Computed values

crystal, symmetry, theory, reflectance at 450 nm [%], reflectance at 550 nm [%], reflectance at 633 nm [%], reflectance at 650 nm [%]
InCuNiSc, "F-43m, #216", r2SCAN, 35, 46, 61, 61
Sc3CSe2, "Immm, #71", r2SCAN, 35, 34, 31, 30
SbS2O8, "P-3m1, #164", r2SCAN+rVV10, 4, 19, 13, 12
Al4AuPt3La2, "P-4m2, #115", r2SCAN, 53, 54, 63, 63
Bi3In2Ca, "C2/c, #15", r2SCAN+rVV10, 70, 73, 75, 75
Ga3AuPd4La2, "P-4m2, #115", r2SCAN, 48, 49, 55, 57
Ir3RhNb2, "Cmmm, #65", r2SCAN, 63, 61, 61, 61
Sr2Pd3PtSi4, P-4m2, r2SCAN, 51, 65, 71, 72